Task: estimate the r²SCAN+rVV10 result for disilver telluride (Ag2Te) (P2_12_12_1, #19) (spin polarization neglected).
Answer: computed band gap 0.2 eV
Measurements on Ag2Te (P21/c) find a band gap of 0.06 eV (bulk).

Task: estimate the evGW0 result for RePbO4F (P2_1, #4).
Answer: computed band gap 5.7 eV

Q: What does PBE give for berlinite AlPO4 (P3221)?
A: The computed band gap is 5.6 eV.
When AlPO4 (phase not stated) is measured, the optical gap is 8.1 eV.

Task: estimate the HSE06 result for hafnium germanate (HfGeO4) (I4_1/a, #88).
Answer: computed band gap 6.2 eV

Q: What does r2SCAN give for SrLa2Al2O7 (I4mm)?
A: The computed band gap is 3.3 eV.

Task: estimate the HSEsol result for Mg4BaGeSb2 (R3m, #160).
Answer: computed band gap 0.4 eV

Q: What does r2SCAN give for ZrNbAs (P4/nmm)?
A: The computed band gap is 0.0 eV.

Task: estimate the HSE06 result for Al3O4Cl (R-3, #148).
Answer: computed band gap 5.4 eV